At the PBE level, RhO(OH) [Pmn21] shows a formation energy of -0.85 eV/atom.